Calculations on O12 Se1 Tm6 in R-3 with r²SCAN yield an effective hole mass parallel to the ab plane of 2.9 mₑ and a hole mass parallel to the c-axis of 8.3 mₑ.
With r²SCAN, we obtain for La2 Mg1 O12 Ru2 Sr4 in P4/nmm a volume magnetization μ0M of 0.16 T and a spin polarization P at the Fermi energy of -99 %.
Calculations on K3 S6 Sr2 U1 in C2/m with r2SCAN+rVV10 yield a K0 of 38 GPa.
With r2SCAN+rVV10, we obtain for Br6 K1 La1 Pu1 in P-31c a magnitude of ms(Pu) with SOC of 5.25 Bohr magnetons and a total spin magnetic moment with spin-orbit coupling of 5.85 μB per formula unit.